According to DFT (r2SCAN), KCrP2S7 (C2) (at 300 K) has a lattice thermal conductivity within one 100 nm grain (a) of 1.2 W/(m K), a lattice thermal conductivity within one 100 nm grain (b) of 0.64 W/(m K) and a lattice thermal conductivity within one 100 nm grain (c) of 0.26 W/(m K).
At the r2SCAN+SOC level, electrons in SiO₂ (R-3) shows a Seebeck coefficient at 600 K (doping 1e+18 per cm³) of -521 μV/K, a Seebeck coefficient at 600 K (doping 1e+19 per cm³) of -325 μV/K and a Seebeck coefficient at 600 K (doping 1e+20 per cm³) of -144 μV/K.
According to DFT (r2SCAN), MgSiB₂O₆ (R-3) (temperature: 300 K) has a lattice thermal conductivity (a) of 30 W/(m K), a lattice thermal conductivity (b) of 30 W/(m K) and a lattice thermal conductivity (c) of 16 W/(m K).
According to r2SCAN+rVV10, 1T-NbSe₂ (P-3m1) (remark: has imaginary modes; without LO-TO splitting) has a top optical phonon of 309 cm-1.
At the DFT (r2SCAN) level, EuK₂F₆ (Immm) shows a vibrational free energy (50 K) of 39 meV/atom, a vibrational free energy (100 K) of 36 meV/atom, a vibrational free energy (200 K) of 21 meV/atom, a vibrational free energy (298 K) of -4 meV/atom, a vibrational free energy (600 K) of -123 meV/atom and a vibrational free energy (1000 K) of -340 meV/atom.
According to hybrid DFT (HSE06), 10H-SiC (P3m1) has an electronic permittivity of 6.43, a refractive index of 2.54, a birefringence of 0.046, a reflectance below the gap of 0.189 and an electronic polarisability of 3.18 Å³ per formula unit. When SiC (hexagonal (moissanite), P63mc) is measured, the refractive index is 2.65 (single crystal). When SiC (phase not stated) is measured, the size of the birefringence is 0.043 (visible). When SiC (α) is measured, the electronic permittivity is 6.7 (from n squared).
At the DFT (r2SCAN) level, CuBaO₂ (Cmcm) (temperature: 300 K) shows a lattice thermal conductivity (a) of 2.7 W/(m K), a lattice thermal conductivity (b) of 2.9 W/(m K) and a lattice thermal conductivity (c) of 5.6 W/(m K).
At the DFT (r2SCAN) level, BaB₂S₄ (Cc) (temperature: 300 K) shows a frequency below which heat is carried in 100 nm grains (50%) of 51 cm-1 and a frequency below which heat is carried in 100 nm grains (90%) of 347 cm-1.